β-Si3N4(0001) with 6.0 NH2 and 6.0 NH per nm², after replacing 4.0 NH2 per nm² by F, 1.50 nm² cell; r2SCAN+rVV10; E_VBM − E_vac for the upper half of the slab -5.51 eV; lowest unoccupied state in the upper half of the slab, referenced to the vacuum level -0.61 eV